Ca$_{4}$SbAsBr$_{2}$ (No. 119) / PET-OMat-S (machine-learned potential) / lowest zone-center optical phonon frequency (negative if imaginary) 32.36 cm⁻¹
Cs$_{2}$AgAuSe$_{2}$ (No. 187) / LDA+SOC / lowest zone-center optical phonon frequency (negative if imaginary) 38.46 cm⁻¹
Sc4RhCu2Sn (R-3m) / PET-OMat-S (machine-learned potential) / lowest zone-center optical phonon frequency (negative if imaginary) 70.21 cm⁻¹
Ta7Mo (C2/m) / EAM (force field) / lowest zone-center optical phonon frequency (negative if imaginary) 83.75 cm⁻¹
B$_{4}$P$_{3}$As (No. 156) / PET-OMat-S (machine-learned potential) / lowest zone-center optical phonon frequency (negative if imaginary) 130.5 cm⁻¹
NbCo$_{3}$Te$_{4}$ (No. 215) / SG4 / lowest zone-center optical phonon frequency (negative if imaginary) 60.13 cm⁻¹
VMoF$_{6}$ (No. 148) / PET-OMat-S (machine-learned potential) / lowest zone-center optical phonon frequency (negative if imaginary) 101.1 cm⁻¹
AuCuZn2 (Pmmn), -1.6% biaxial strain in the (001) plane / DFT (r2SCAN) / lowest zone-center optical phonon frequency (negative if imaginary) 61.31 cm⁻¹
BaAuZn$_{2}$Ge (No. 107) / DFT-PBEsol / lowest zone-center optical phonon frequency (negative if imaginary) 66.77 cm⁻¹
ReNi$_{4}$ (No. 87) / DFT-PBEsol / lowest zone-center optical phonon frequency (negative if imaginary) 181.7 cm⁻¹
MgGeTl2In2O8 (Cm) / SevenNet-0 (machine-learned potential) / lowest zone-center optical phonon frequency (negative if imaginary) 48.03 cm⁻¹
Sc$_{6}$RuSe$_{2}$ (No. 189) / MACE-MPA-0 (machine-learned potential) / lowest zone-center optical phonon frequency (negative if imaginary) 51.43 cm⁻¹
RbCl$_{3}$ (No. 166) / DFT (r2SCAN) / lowest zone-center optical phonon frequency (negative if imaginary) 50.54 cm⁻¹
WCo$_{4}$Al$_{3}$ (No. 139) / SevenNet-l3i5 (machine-learned potential) / lowest zone-center optical phonon frequency (negative if imaginary) 69.80 cm⁻¹
MgRh$_{2}$Zn$_{3}$Si$_{2}$ (No. 156) / PET-OMat-S (machine-learned potential) / lowest zone-center optical phonon frequency (negative if imaginary) 90.70 cm⁻¹
SrCdCu$_{4}$O$_{6}$ (No. 25) / SevenNet-0 (machine-learned potential) / lowest zone-center optical phonon frequency (negative if imaginary) 53.35 cm⁻¹
Fe$_{2}$Se$_{3}$O$_{12}$ (No. 14) / DFT-PBEsol (remark: not the ground state) / lowest zone-center optical phonon frequency (negative if imaginary) 49.81 cm⁻¹
Pd$_{5}$Li$_{2}$Sb (No. 139) / PET-OMat-S (machine-learned potential) / lowest zone-center optical phonon frequency (negative if imaginary) 79.61 cm⁻¹
NaLiTlPO$_{4}$ (No. 82) / MACE-MPA-0 (machine-learned potential) / lowest zone-center optical phonon frequency (negative if imaginary) 72.72 cm⁻¹
VNi$_{2}$S$_{6}$ (No. 12) / rVV10 / lowest zone-center optical phonon frequency (negative if imaginary) -175.9 cm⁻¹
Ti2TaMoNi2 (P4mm) / hybrid DFT (HSE06) / lowest zone-center optical phonon frequency (negative if imaginary) -43.71 cm⁻¹
ScCsSe$_{2}$ (No. 166) / DFT (r2SCAN) / lowest zone-center optical phonon frequency (negative if imaginary) 60.54 cm⁻¹
Pt7Co (Fm-3m) / DFT-PBEsol / lowest zone-center optical phonon frequency (negative if imaginary) 76.57 cm⁻¹
BaLa$_{5}$O$_{8}$ (No. 82) / SevenNet-0 (machine-learned potential) / lowest zone-center optical phonon frequency (negative if imaginary) 51.85 cm⁻¹
FeSc$_{2}$Si$_{2}$ (No. 127) / PET-OMat-S (machine-learned potential) / lowest zone-center optical phonon frequency (negative if imaginary) 68.27 cm⁻¹
RuSi$_{3}$O$_{8}$ (No. 71) / SevenNet-l3i5 (machine-learned potential) / lowest zone-center optical phonon frequency (negative if imaginary) 182.6 cm⁻¹
Au$_{4}$Sn$_{3}$Sb (No. 139) / PET-OMat-S (machine-learned potential) / lowest zone-center optical phonon frequency (negative if imaginary) 12.13 cm⁻¹
HfTaMo2Ge2 (P4mm) / DFT-PBEsol / lowest zone-center optical phonon frequency (negative if imaginary) 81.25 cm⁻¹
C$_{8}$H$_{12}$O$_{4}$ (No. 2), at 8 GPa / r2SCAN+D3(BJ) / lowest zone-center optical phonon frequency (negative if imaginary) 103.5 cm⁻¹
Pb$_{6}$SnSSe$_{6}$ (No. 160) / DFT-PBEsol / lowest zone-center optical phonon frequency (negative if imaginary) 25.75 cm⁻¹
Ba$_{2}$MgSeO$_{6}$ (No. 225) / DFT-PBEsol / lowest zone-center optical phonon frequency (negative if imaginary) 134.8 cm⁻¹ / reflectance at 589 nm 14.74 % / n at 589 nm 2.222 / optical constant k at λ = 589 nm 0.206 / n at 193 nm 2.473 / optical constant k at λ = 193 nm 0.454
Eu$_{3}$SnZnTe$_{5}$ (No. 160) / PET-OMat-S (machine-learned potential) / lowest zone-center optical phonon frequency (negative if imaginary) 14.84 cm⁻¹